Computed values

Within r²SCAN, hexagonal Nd3MnAlS7 in P63, #173 is found to have a CBM effective mass of 3.30 mₑ.
Within r2SCAN+U, BiMn2O2(PO4) in Pnma is found to have a CBM effective mass of 1.00 mₑ.
imiterite (Ag2HgS2) in P21/c was studied in r²SCAN, where its CBM effective mass equals 0.19 mₑ.
trigonal EuCuTeO6 in P-31c, #163 was studied in r²SCAN, where its CBM effective mass equals 16.00 mₑ.
tetragonal ZrGeO4 in I41/amd, #141 was studied in r²SCAN, where its CBM effective mass equals 0.74 mₑ.
Within r²SCAN, PbAl2Si2O8 in C2/c is found to have a CBM effective mass of 1.10 mₑ.
monoclinic YGeS3 in P21/c, #14 was studied in r²SCAN, where its CBM effective mass equals 1.80 mₑ.
cubic KClO4 in F-43m was studied in r²SCAN, where its CBM effective mass equals 0.63 mₑ.